First-principles data

| Formula | Space group | System | Functional | Remark | Result |
|---|---|---|---|---|---|
| hydroxylated (-111) surface of monoclinic HfO2, bearing 2.3 terminal and 2.3 bridging OH groups per square nanometre | - | reaction O-H* + Si(OEt)4 → O-Si(OEt)3* + EtOH (first ligand exchange), 1.31 nm² slab cell | ωB97M-V//r2SCAN+rVV10 | r2SCAN+rVV10 missed its lab check on barriers | activation barrier relative to the adsorbed state 0.69 eV; energy of the transition state above the separated reactants -2.04 eV; E_a,rev (from adsorbed products) 0.56 eV; energetic span of the reaction path, desorption included (largest rise from any state to a later one) 0.97 eV |
| O-doped GaAs (F-43m, 8.1×10²⁰ cm⁻³, 3.7% of As sites substituted) | - | without spin-orbit coupling, periodic arrangement of neutral dopant atoms, undoped bulk r2SCAN cell dimensions | LAK on r2SCAN geometries | not checked against measurements; one dopant per cell can't show mixed charge states | number of free charge carriers in the host bands per impurity atom 0.00 |
| alpha-quartz SiO2 | P3221 | C on Si's site next to F on O's site, charge +1, C1 symmetry, atom: the defect's F, with 1 Si as neighbours | r2SCAN | - | largest principal self-force constant with all other atoms frozen 34.4 eV/Å²; intermediate principal value of the onsite force-constant tensor Φ_ii (all other atoms clamped) 4.16 eV/Å²; minimum principal value of the onsite force-constant tensor Φ_ii (all other atoms clamped) 3.43 eV/Å² |
| H atom adsorbed on bare NiO(100) | - | 0.73/nm² coverage | HSE06-D3//r2SCAN+rVV10 | not checked against measurements; no Hubbard U | E_ads (negative for stable adsorption) -1.07 eV; E_ads (vs. ½ H2) 1.19 eV |
| InGaZnO4 (amorphous, low density, 5.53 g/cm³) | - | In atom (with a share of the trapped electrons; neighbours O at 2.18, 2.23, 2.28 and 2.38 Å; nearest metal Zn at 2.57 Å; 1.72 Å from the defect) at an O vacancy holding one H (charge -1; as H on metal; the missing O was bonded to 3 In and 1 Zn; nearest metals In at 1.7 Å, Zn at 2.0 Å, In at 2.5 Å, In at 2.7 Å and In at 2.8 Å) | LAK on r2SCAN geometries | such values missed their lab check, which had only other elements; a learned potential made the glass; it may ionize in a larger cell; metals trap two of the electrons, and in HSE06 such forms are almost never as stable as charge +1 | ¹¹⁵In NQCC (C_Q) -273 MHz; quadrupolar asymmetry parameter η_Q 0.28 |
| diamond-cubic germanium | Fd-3m | Zr_Ge, neutral charge state, relaxed off-site Zr, defect density 1e20 cm^-3, relaxation time approximation at 300 K | PBEsol (partly with r2SCAN force constants) + T-matrix and Boltzmann transport | the same calculation in r2SCAN missed its lab check; from a small supercell, whose images affect the defect strongly; the host's gap nearly or wholly closes in this functional | upper cutoff frequency for 50% of the cumulative phonon thermal conductivity 0.81 THz; phonon mean free path at 50% cumulative thermal conductivity 1000 nm |
| Pt2Al3 | P-3m1 | V_Al, aluminum site, Wyckoff 1a | RPBE + defect scattering theory | not checked against measurements; spin-orbit coupling would change it | Δρ_0,avg/c in the dilute limit 15.9 μΩ cm per at.% |
| the gas-phase dissociative ionization e⁻ + NbMe → Nb + CH3⁺ + 2 e⁻ | - | - | B2GP-PLYP-D3(BJ)//ωB97X-D3(BJ) | not checked against measurements | thermochemical onset at 0 K 12.33 eV |